Computed values

Calculations on monoclinic TaSb2(001)/cubic KBr(110) with r2SCAN+rVV10 yield a shortest distance across of 3.22 Å and an interface dipole of 0.690 eV.
With r2SCAN+rVV10 with HSE06 band edges, we obtain for F-43m CuI(100) on P21/c NdSe2(100) (remark: 4f levels left out) a valence offset (film less substrate) of -0.0669 eV and a conduction offset (film less substrate) of 2.04 eV.
Calculations on tetragonal MoO2(100)/monoclinic ZrO2(110) with r2SCAN+rVV10 (remark: this method failed a lab check: work of separation) yield a work of separation of 1.32 J/m².
Calculations on Ce(001) on ThO2(110) (fluorite structure) with r2SCAN+rVV10 with HSE06 band edges yield an electron barrier of 1.60 eV.